crystal; space group; method; calculated smallest direct gap [eV]
Sr₃Ca₃PbS₈; R3̄m; LDA; 0.248
Cs₂CdH₄; I4/mmm; TPSS; 2.485